DFT results

Within HSE06, MgGa2Te2Br2 [P3m1] is found to have a calculated smallest valence-to-conduction band separation at the same k-point of 2.71 eV.
Within PBE, Sr2LaBiO6 [P21] is found to have a calculated smallest valence-to-conduction band separation at the same k-point of 2.36 eV.
Within r2SCAN, BeSiO3 [Cmce] is found to have a calculated smallest valence-to-conduction band separation at the same k-point of 6.40 eV.
Within r²SCANh, CsScSe2 [P63/mmc] is found to have a calculated smallest valence-to-conduction band separation at the same k-point of 3.07 eV and a ρ_calc of 4.79 g/cm^3.
Ba3Gd2Lu2O9 [R3] was studied in PBE, where its calculated smallest valence-to-conduction band separation at the same k-point equals 2.85 eV.
MgZnTeSe [R3m] was studied in HSE06, where its calculated smallest valence-to-conduction band separation at the same k-point equals 2.54 eV.
Within HSE06, BaP2O6 (barium metaphosphate) [C2] is found to have a calculated smallest valence-to-conduction band separation at the same k-point of 7.22 eV.
Rb2CuAgC4 [P-3m1] was studied in HSE06, where its calculated smallest valence-to-conduction band separation at the same k-point equals 3.75 eV, its ρ_calc equals 2.49 g/cm^3 and its energy relative to competing phases equals 365 meV atom⁻¹.
Bi4As2Te3 [P-3m1] was studied in r²SCAN+rVV10, where its calculated smallest valence-to-conduction band separation at the same k-point equals 0.36 eV.
Within HSE06, LuO(OH) (lutetium oxide hydroxide) [Pnma] is found to have a calculated smallest valence-to-conduction band separation at the same k-point of 5.52 eV and a ρ_calc of 8.25 g/cm^3.
CaCrF4 [P4/mcc] was studied in r²SCAN+U, where its calculated smallest valence-to-conduction band separation at the same k-point equals 3.29 eV.
Within HSE06, Rb2SiF6 [Fm-3m] is found to have a calculated smallest valence-to-conduction band separation at the same k-point of 9.80 eV.